DFT results

compound & symmetry & system & method & κL along the c axis at 300 K from the phonon BTE with PBEsol [W m⁻¹ K⁻¹] \\
\hline
MgZn3Se4 & P-43m & temperature: 300 & PBEsol & 11.79 \\
LuAsO4 & I41/a & temperature: 300, grain: 20 & PBEsol & 6.43 \\
Sr2Ca2Sb2O & I4/mmm & temperature: 300 & PBEsol & 1.55 \\